Computed values

KSrRhH₆ (F-43m, no. 216), neutral hydrogen-site vacancy, 36-atom cell by MS2 => total spin magnetic moment of the cell 1 μB, largest atomic spin magnetic moment 0.354 μB
ordered LaIr₂As₀.₅P₁.₅ (P-4m2, no. 115), tin dopant on an arsenic site, 1 in 4 by MS0 (remark: doubtful: it includes the strain energy of another functional's geometry) => substitution energy 1.53 eV
MnTeMoO₆ (P2₁2₁2, no. 18), free-standing 2D crystal, 1 layer by HSE03 (remark: not the ground state) => electron affinity 4.61 eV
(100)-oriented TiTa surface (P4/nmm, no. 129), 8.2 Å film by LDA => DOS within ~0.2 eV of EF 1.462 states/eV per atom
ScSb5Se3Te6 (P1), neutral Sc-on-Sb antisite (site 2 of 5), 30-atom cell by r2SCAN+D3(BJ) => mean radial displacement of the defect's first coordination shell (positive outward) -0.156 Å, displacement d_max of the most displaced host atom 0.310 Å
LaCoRhPt₃ (Imma, no. 74) by HSE12s (remark: not the ground state) => net magnetization 0.51 μB/atom
LaNiAu₂ (Cmcm, no. 63) by PET-OMat-S (machine-learned potential) => formation energy -0.62 eV/atom
Ba₂Zr₃O₈ (C2/m, no. 12) by SG4 => direction-averaged optical dielectric constant 4.017, n_avg (long-wavelength limit, mean over directions) 2.004